W₄Rh in R3̄m, No. 166, in the unit cell of Nb₄Rh
functional: vdW-DF-C09
density of states within about 0.2 eV of the Fermi energy: 1.254 states/eV per atom

Ti₆N in P3̄1m, No. 162, ε_biax = +1.5% in the (0001) plane
functional: r2SCAN
density of states within about 0.2 eV of the Fermi energy: 0.755 states/eV per atom
total energy per atom referenced to zero strain: 6.194 meV atom⁻¹
average in-plane stress (σ_xx + σ_yy)/2 (tensile > 0): 4.063 GPa

ZrGe in Pnma, No. 62
functional: HISS
density of states within about 0.2 eV of the Fermi energy: 0.171 states/eV per atom

Ru₃Zn in P6̄m2, No. 187, (101̄0) plane strained biaxially by +2%, remaining dimensions unchanged
functional: SCAN+rVV10
density of states within about 0.2 eV of the Fermi energy: 0.529 states/eV per atom
mean magnitude of the group velocity on the Fermi surface: 5.263 10⁵ m/s